crystal & symmetry & case & theory & remark & result \\
\hline
baddeleyite-type hafnium oxide & - & Si(Hf)-V(O) pair & r2SCAN meta-GGA & some electrons of Si_Hf(-2) may be the host's own & pairing energy for Si(Hf)²⁻ + V(O)⁰ ⇌ (Si(Hf)-V(O))²⁻ (positive means attraction) 0.90 eV \\
Sr₂BN₂F & #62 & V(B) & r2SCAN with HSE06 band edges & - & (3-/-) thermodynamic transition level above the valence band edge 3.68 eV; (3-/-) thermodynamic transition level below the conduction band edge 0.06 eV \\
boron nitride & #216 & Be(B)-V(B) pair & r2SCAN meta-GGA & Be_B–v_B(-3) may not be converged; Be_B–v_B(-4) may not be converged; Be_B–v_B can rearrange into a lower defect & (4-/3-) thermodynamic transition level above the valence band edge 4.17 eV \\
KTP-type potassium germanyl phosphate & - & N(O), under growth conditions most conducive to the defect, on the 4a site at (0.11, 0.81, 0.53) & r2SCAN with HSE06 band edges & - & defect formation energy at mid-gap 2.72 eV \\